Computed values

Q: What does PET-OMat-S (machine-learned potential) give for LaRu2Si2N in I4/mmm?
A: The VRH shear modulus G is 55.35 GPa, the Young's modulus (Voigt–Reuss–Hill average) is 149.4 GPa, the second-order elastic constant C11 is 220.1 GPa, the second-order elastic constant C12 is 110.1 GPa, the second-order elastic constant C13 is 148.4 GPa and the second-order elastic constant C33 is 256.3 GPa.